{"compound": "interstitial F in amorphous In-Ga-Zn oxide (In:Ga:Zn = 4:1:1)", "system": "at a site where it rests at charge -1 as a fluoride ion, with F bonded to Ga at 1.88 Å, In at 2.32 Å, Fermi level at the conduction band minimum, against ½F2", "method": "DD-PBE0", "remark": "a learned potential made the glass; not checked against measurements; one site in one model", "formation energy in charge state -1 [eV]": -2.91}
{"compound": "HF/H3O⁺-mediated cleavage of the Zr–N bond in aqueous solution (oxidised zirconium nitride surface modelled as a Zr(OH)3-NH2 cluster)", "system": "3 further explicit waters, etchant at 1 mol/L, its parts already together, a path on which the metal first binds the new group", "method": "r²SCAN-D4/SMD//B3LYP-D4", "remark": "this method missed its lab check; includes the metal's uptake of water; the metal may hold too few waters", "complexation free energy at 25 °C (reactant complex minus separated reactants) [kJ/mol]": -148.0, "ΔG_TS1 relative to the sum of the isolated reactants (Zr–F bond making, T = 25 °C) [kJ/mol]": -104.6, "G_rel of the intermediate after coordination of a new non-water ligand to the metal and before bond cleavage (25 °C, reference: separated reactants) [kJ/mol]": -171.6, "ΔG of TS2 vs. separated reactants (Zr–N cleavage, 25 °C) [kJ/mol]": -132.9, "Gibbs free energy of the product complex relative to the separated reactants at 25 °C [kJ/mol]": -183.5}
{"compound": "aqueous-phase [Fe(C3H4N2)(OH)(H2O)4]+", "system": "octahedral, quintet, ligand bound by 1 ring N, protonated at ring N; ligand, in any protonation state: imidazole", "method": "ωB97M-V/SMD//B3LYP-D4 with no outer waters", "intrinsic atomic orbital partial charge on iron [e]": 1.39, "intrinsic atomic orbital charge on the imidazole ligand [e]": 0.12, "average intrinsic atomic orbital (IAO) charge per coordinated water molecule [e]": 0.06, "IAO partial charge of the OH ligand [e]": -0.75, "IAO partial charge of the most positively charged hydrogen atom [e]": 0.432, "spin population on Fe": 3.76}
{"compound": "Cl replacing Mo at the coincidence heterointerface of the tetragonal polymorph of MoSi2, (110) face, and the Ti-terminated (111) face of TiN", "system": "one solute atom per 0.71 nm², matched at 4:9 surface cells, rotated by 0.1°, TiN strained by 0.9% and 0.6%", "method": "DFT-r2SCAN", "remark": "not checked against measurements; an idealized interface, with no sites tried inside the TiN; the conductor would break within itself first", "ΔE_seg (substitutional site in bulk MoSi2 → TiN fracture surface, < 0 if bound) [eV]": -8.68}
{"compound": "polar orthorhombic (Pca21) Hf0.5Zr0.5O2 with Y on 12.5% of the cation sites and Ta on 12.5% of the cation sites", "system": "stress-free, one quasi-random Hf12Zr12Y4Ta4O64 cell, uniform polarization reversal with oxygen crossing the cation planes, through Pbcm", "method": "DFT-PBEsol", "remark": "the same calculation in r2SCAN+rVV10 missed its lab check; real films switch at far lower fields", "intrinsic coercive field from the maximum slope of the switching path, forward [MV/cm]": 16.2, "Ec,int from the path's maximum slope, backward direction [MV/cm]": 17.1}
{"compound": "pristine ruthenium (0001) substrate", "system": "Cl atom (bonded to 3 Ru of the surface; one of 3 alike) of the adsorbed product of the step TiCl2* → TiCl* + Cl* (earlier: TiCl4 dissociates at its bond to Cl, then the fragment gives Cl to the face), coverage 0.99 per nm²", "method": "r²SCAN ΔSCF on r²SCAN+rVV10 geometries", "remark": "its lab check passed, but had no case like this; the product may have lower forms", "chlorine 2p3/2 electron binding energy below the Fermi level after calibration against a single experimental peak [eV]": 198.86}
{"compound": "amorphous mixed oxide of indium, gallium and zinc in the atomic proportions 2:1:1", "system": "O atom (bonded to 2 In and 1 Ga; 3.66 Å from the defect) at an O vacancy holding one H (charge -1; as H on metal; the missing O was bonded to 2 In and 1 Ga; nearest metals In at 1.9 Å, Ga at 2.1 Å, In at 2.3 Å, Zn at 2.7 Å and Zn at 3.2 Å)", "method": "DFT-r2SCAN", "remark": "such values missed their lab check; a learned potential made the glass; it may ionize in a larger cell; metals trap two of the electrons, and in HSE06 such forms are almost never as stable as charge +1", "¹⁷O quadrupole coupling C_Q (eQV_zz/h) [MHz]": 5.89, "electric field gradient asymmetry parameter": 0.65}
{"compound": "(010)-oriented 180° domain boundary in polar orthorhombic Zr0.875Ce0.125O2, space group Pca2_1", "system": "with the tetragonal pattern reversed and the polar layers in register, which is locally Pbca, one random arrangement of 168 sites", "method": "r²SCAN+rVV10", "avg. Zr bond length, mid-domain [Å]": 2.166, "avg. Ce bond length, mid-domain [Å]": 2.287, "average bond length of Zr at the domain wall [Å]": 2.163}
{"compound": "an O vacancy with added H near the interface of amorphous Al2O3 on amorphous InGaZnO4", "system": "0.4 Å into the amorphous Al2O3 from interface 2", "method": "TASK", "remark": "one site in one model; a metastable level in HSE06; the passivant doesn't stay bonded at the defect; includes a wider rearrangement of the stack; the same calculation in HSE06 missed its lab check", "ε(+2/+1) − E_VBM, a-InGaZnO4 [eV]": 0.82}
{"compound": "CuAl2", "space_group": "I4/mcm", "system": "substitutional Mn impurity at the Cu site", "method": "optB86b-vdW on r²SCAN geometries", "remark": "not checked against measurements", "solution energy of Mn relative to bulk Mn and bulk Cu [eV]": 0.33}
{"compound": "the reaction Ti(CH3C(CH2)CH3)F3* → TiF3* + CH3C(CH2)CH3* on Al-terminated γ-TiAl(110)", "method": "rev-vdW-DF2", "length of the breaking Ti-C bond in the transition state [Å]": 3.88, "modulus of the imaginary harmonic frequency of the transition structure on a rigid slab [cm⁻¹]": 26, "Bader charge on the adsorbate in the transition state (net) [e]": -2.76, "zero-point vibrational energy correction to the forward reaction barrier [eV]": -0.05}
{"compound": "amorphous Si3N4 film surface with NH2 and NH site densities of 4.3 and 4.3 nm⁻², respectively", "system": "reaction N-H* + HfCp(NMe2)3 → N-Hf(C5H5)(NMe2)2* + HNMe2 (HfCp(NMe2)3 = (cyclopentadienyl)tris(dimethylamido)hafnium) at a full inhibitor layer of methanesulfonic acid (bound by MeSO3H + NH2* → CH3SO3* + NH3; 3.4 per nm²), 1.16 nm² cell, gas at 10 Pa", "method": "transition-state theory on rev-vdW-DF2//r²SCAN+rVV10", "remark": "not checked against measurements; a spectator ligand has slipped on or left its metal; from a constrained structure, not a true saddle; its edge-sharing tetrahedra may be unusually reactive; one patch of a glass that a learned potential made; the slab has a lower form; with estimated vibrations", "log10 of the site-normalized net reaction rate in s⁻¹ at 150 °C, with competing channels neglected": -29.9, "log10 of the site-normalized net reaction rate in s⁻¹ at 250 °C, with competing channels neglected": -25.0, "log10 of the site-normalized net reaction rate in s⁻¹ at 350 °C, with competing channels neglected": -21.6}